Simulation summary

According to DFT-LDA, a two-dimensional structure of GeSb2S2Te2 in R3m, rhombohedral (N = 2 layers) has a cleaving energy of 0.7 J/m².
According to PBE+D3(BJ), a two-dimensional structure of Janus PtSSe (N = 4 layers) has a cleaving energy of 0.8 J/m².
According to PBE+D3, a two-dimensional structure of 1T-SnSe2 in P-3m1, trigonal (N = 4 layers) has a cleaving energy of 0.4 J/m².
According to r2SCAN+rVV10, a two-dimensional structure of 1T-HfS2 in P-3m1, trigonal (N = 4 layers) has a cleaving energy of 0.3 J/m².
According to PBE+D3(BJ), a sheet of ZrSe3 in P21/m (1 layer) has a cleaving energy of 0.4 J/m².
According to PBE+D3(BJ), a sheet of Hf2ZrS5Se in Cm (2 layers) has a cleaving energy of 0.4 J/m².
At the rVV10 level, a two-dimensional structure of Ge2SSe in Pmc21, orthorhombic (1 layer thick) shows a cleaving energy of 0.5 J/m².
At the rev-vdW-DF2 level, a two-dimensional structure of orthorhombic GeSe (N = 2 layers) (remark: doubtful) shows a cleaving energy of 0.5 J/m².
At the DFT-LDA level, a two-dimensional structure of rhombohedral MoS2 (N = 3 layers) shows a cleaving energy of 0.2 J/m².
According to rVV10, a two-dimensional structure of CoC2N2S2 in C2/m, monoclinic (N = 3 layers) has a cleaving energy of 0.3 J/m².
At the PBE+D3(BJ) level, a two-dimensional structure of In2NCl in Pmn21, orthorhombic (N = 2 layers) shows a cleaving energy of 0.4 J/m².
According to PET-OMAD-S+D3(BJ) (machine-learned potential), a two-dimensional structure of CuI in P3m1, trigonal (N = 2 layers) has a cleaving energy of 0.6 J/m².
According to PET-OMAD-S+D3(BJ) (machine-learned potential), a sheet of 3R-WS2 in R3m (3 layers) has a cleaving energy of 1.0 J/m².
According to SevenNet-0+D3(BJ) (machine-learned potential), a two-dimensional structure of Sn3S2Se4 in C2/m, monoclinic (N = 2 layers) has a cleaving energy of 0.3 J/m².
At the PBE+D3(BJ) level, a two-dimensional structure of ReSSe in P-3m1, trigonal (N = 2 layers) shows a cleaving energy of 0.8 J/m².
At the PBE+D3(BJ) level, a two-dimensional structure of SnSSe in P3m1, trigonal (N = 2 layers) shows a cleaving energy of 0.3 J/m².
At the DFT-LDA level, a sheet of ZrSnSe4 in P2/m (1 layer) shows a cleaving energy of 0.3 J/m².
At the MACE-MPA-0+D3(BJ) (machine-learned potential) level, a two-dimensional structure of 4H-CdI2 in P63mc, hexagonal (1 layer thick) shows a cleaving energy of 0.2 J/m².
At the rVV10 level, a two-dimensional structure of Sc2Se2Te in R-3m, rhombohedral (N = 3 layers) shows a cleaving energy of 0.3 J/m².
According to DFT-LDA, a sheet of 2H-TaS2 in P63/mmc (2 layers) has a cleaving energy of 0.2 J/m².
At the PBE+D3(BJ) level, a two-dimensional structure of In3Se2S in Cm, monoclinic (N = 2 layers) shows a cleaving energy of 0.3 J/m².
According to PBE+D3(BJ), a two-dimensional structure of In2SeS in Cm, monoclinic (N = 2 layers) has a cleaving energy of 0.3 J/m².
At the rev-vdW-DF2 level, a two-dimensional structure of InS in P63/mmc, hexagonal (N = 2 layers) shows a cleaving energy of 0.3 J/m².
At the PBE+D3(BJ) level, a two-dimensional structure of V2TaAsS6 in Cm, monoclinic (1 layer thick) shows a cleaving energy of 0.5 J/m².